Crystal & System & Functional & Newly formed Ge–H bond distance in the product state [angstrom] \\
\hline
H/Ge(111) at a coverage of one H on every top-layer Ge atom & etch step (*Ge)SiBr3 + HBr(g) → *GeH + SiBr4(g) (HBr breaking the last Si-Ge back bond), cell area 1.25 nm² & r2SCAN+rVV10 & 1.54 \\